- amorphous SiO2 with 4.1 OH per nm², C atom (in a molecule with no bond to the surface; bonded to 2 H and 2 C; C-C 1.48 to 1.52 Å) of intact adsorbed butanal, coverage 0.69 per nm²: r2SCAN ΔSCF on r2SCAN+rVV10 geometries (remark: its lab check passed, but had no case like this; one small patch, and a learned potential made the glass; the surface is metastable, as it has a lower form; at best metastable, as a reacted form is lower) core-level C 1s binding energy (from the vacuum level of the adsorbate-free surface, calibrated to one measured line) 290.89 eV